Calculated properties

HfZrNb2Sn2 (I4mm) / PBEsol / density of states within about 0.4 eV of the Fermi level: 0.574 states/eV per atom
Ba<sub>6</sub>Ga<sub>2</sub>O (P2<sub>1</sub>/c, #14), Cs incorporated on the Ba sublattice (CsBa) (site 1 of 3), sublattice concentration 1/24 / r2SCAN / density of states within about 0.4 eV of the Fermi level: 0.886 states/eV per atom
Co<sub>6</sub>IrTa (P4/mmm, #123), neutral Ta-on-Ir antisite defect (TaIr), 32-atom simulation cell / r2SCAN / density of states within about 0.4 eV of the Fermi level: 0.786 states/eV per atom / spin polarisation near the Fermi level: -55.09 % / net spin moment of the cell: 30.58 μB / largest spin moment on one atom: 1.664 μB
ClGa<sub>4</sub>La<sub>3</sub> (I4/mcm, #140), S incorporated on the Cl sublattice (SCl), sublattice concentration 1/4 / r2SCAN+rVV10 / density of states within about 0.4 eV of the Fermi level: 0.327 states/eV per atom
Mo<sub>12</sub>PS<sub>15</sub>Sr<sub>2</sub> (R3, #146) / PBEsol / density of states within about 0.4 eV of the Fermi level: 0.556 states/eV per atom
Cd<sub>3</sub>S<sub>4</sub>Sn (P4/mmm, #123) / LDA / density of states within about 0.4 eV of the Fermi level: 0.143 states/eV per atom
SrMgZnGe2 (I-4m2), neutral Mg vacancy, 25-atom cell / r2SCAN / density of states within about 0.4 eV of the Fermi level: 0.225 states/eV per atom
Sc2Fe3Ir (P63/mmc), Mn substituting for Fe, 1 in 18 / HSE06 (remark: doubtful: the run may have ended in a false, metastable or unconverged electronic or spin state) / density of states within about 0.4 eV of the Fermi level: 0.422 states/eV per atom / spin polarisation near the Fermi level: -2.39 % / net spin moment of the cell: 1.864 μB / largest spin moment on one atom: 4.293 μB
CoSn<sub>2</sub> (cobalt distannide) (I4/mcm, #140), Ta incorporated on the Sn sublattice (TaSn), sublattice concentration 1/16 / PBEsol / density of states within about 0.4 eV of the Fermi level: 0.555 states/eV per atom
YbRh<sub>2</sub>Si<sub>2</sub> (YRS) (I4/mmm, #139), Cu incorporated on the Rh sublattice (CuRh), sublattice concentration 1/10 / SG4 (remark: doubtful) / density of states within about 0.4 eV of the Fermi level: 0.422 states/eV per atom
CoRu (P3m1, #156), Ir incorporated on the Co sublattice (IrCo) (site 3 of 5), with 20% iridium / MN15-L / density of states within about 0.4 eV of the Fermi level: 0.975 states/eV per atom / spin polarisation near the Fermi level: -14.81 % / net spin moment of the cell: 8.495 μB / largest spin moment on one atom: 2.164 μB
Al<sub>2</sub>Au<sub>8</sub>Y (C2/m, #12), La incorporated on the Y sublattice (LaY), sublattice concentration 1/4 / PBEsol / density of states within about 0.4 eV of the Fermi level: 0.289 states/eV per atom
Ag<sub>3</sub>GaY<sub>4</sub> (R-3m, #166), neutral Ag vacancy (VAg) (site 1 of 2), 32-atom simulation cell / HSE06 / density of states within about 0.4 eV of the Fermi level: 0.605 states/eV per atom
Ni<sub>12</sub>PtSb<sub>3</sub> (P4/mmm, #123) / BEEF-vdW / density of states within about 0.4 eV of the Fermi level: 1.163 states/eV per atom
As<sub>2</sub>CaCo<sub>2</sub> (I4/mmm, #139), neutral Co vacancy (VCo), 25-atom simulation cell / LDA / density of states within about 0.4 eV of the Fermi level: 0.767 states/eV per atom / spin polarisation near the Fermi level: -1.95 % / net spin moment of the cell: 4.098 μB / largest spin moment on one atom: 0.591 μB
BaPt<sub>2</sub>Sc<sub>2</sub> (I4/mmm, #139), Zr incorporated on the Sc sublattice (ZrSc), sublattice concentration 1/10 / r2SCAN (remark: doubtful: the average over energy may be far from the value at the Fermi level itself, and can even change the other way) / density of states within about 0.4 eV of the Fermi level: 0.812 states/eV per atom